First-principles data

HSE12 run on Ag10SiGe (Imm2) finished: mean atomic volume = 17.3 Å³/atom
r2SCAN run on WMo5 (P-3m1, No. 164) finished: bulk resistivity at room temperature = 5.9 uOhm cm